Simulation summary

Bi₃Ba₇O₂ (space group I4/mmm, #139), tin atom occupying a bismuth lattice site (Sn_Bi) (9-fold site), 1 out of 6 / r²SCAN / substitution energy: 0.49 eV
TiPt4S3Se7 (space group P3m1), I substituting for S (site 1 of 3), 1 in 9 / PET-MAD-S 1.6 (machine-learned potential) (remark: doubtful: it includes the strain energy of another functional's geometry) / substitution energy: 0.57 eV
PtCoFe₆ (space group Pmmm, #47), gold atom occupying a platinum lattice site (Au_Pt), 1 out of 4 / PET-OMat-S (machine-learned potential) / substitution energy: 1.07 eV
Al₂Ca₃O₆ (space group I4/mmm, #139), phosphorus atom occupying an oxygen lattice site (P_O) (next to 1 Al), 1 out of 30 / r2SCAN+D3(BJ)-ATM / substitution energy: 7.68 eV
HfRu2Si2 (space group I4/mmm), Ga substituting for Si, 1 in 10 / rMS-RPBEl (remark: doubtful: it includes the strain energy of another functional's geometry) / substitution energy: 1.26 eV
Pt3Pd13 (space group Amm2), Zn substituting for Pd (site 2 of 7), 1 in 26 / PET-OMAD-S (machine-learned potential) / substitution energy: -1.37 eV
Ga₃In₃N₅As (space group Cm, #8), carbon atom occupying a nitrogen lattice site (C_N) (site 4 of 5), 1 out of 15 / MACE-MPA-0 (machine-learned potential) / substitution energy: 1.69 eV
GaRh₅Mg₂B₂ (space group P4/mbm, #127), chlorine atom occupying a boron lattice site (Cl_B), 1 out of 8 / GGA-PBEsol / substitution energy: 4.02 eV
Zr6ZnN (space group P-1), Bi substituting for Zr (13-fold site), 1 in 18 / GGA-PBEsol / substitution energy: 0.16 eV
NiIrScMg (space group F-43m, #216), gold atom occupying an iridium lattice site (Au_Ir), 1 out of 8 / GGA-PBEsol / substitution energy: 0.09 eV
GaIr₂Ti (space group P4/mmm, #123), scandium atom occupying a titanium lattice site (Sc_Ti), 1 out of 8 / SevenNet-0 (machine-learned potential) / substitution energy: -0.48 eV
half-Heusler IrHfSb (space group F-43m, #216), niobium atom occupying a hafnium lattice site (Nb_Hf), 1 out of 16 / HSE (remark: doubtful: it includes the strain energy of another functional's geometry) / substitution energy: 2.40 eV